HSE06@PBE run on Bi₂OSe₂ (100) [No. 129], thickness t = 4.0 Å finished: calculated smallest direct gap = 1.872 eV